DFT results

Calculations on the reaction SnCl4 → SnCl3* + Cl* (opening one of the surface's Si-O bonds) on dried amorphous SiO2, with strained, exposed Si and 1.4 free OH per nm² (1.45 nm² cell, gas at 10 Pa) with transition-state theory on r2SCAN+rVV10 (remark: this method missed its lab check on sticking probabilities; an unconfirmed saddle; one patch of a glass that a learned potential made; the slab has a lower form; with estimated vibrations) yield a log10 of the net turnover frequency in s⁻¹ at 150 °C, neglecting competing reactions of 1.9, a log10 of the net turnover frequency in s⁻¹ at 250 °C, neglecting competing reactions of 1.5, a log10 of the net turnover frequency in s⁻¹ at 350 °C, neglecting competing reactions of 1.3 and a log10 of the net turnover frequency in s⁻¹ at 450 °C, neglecting competing reactions of 1.2.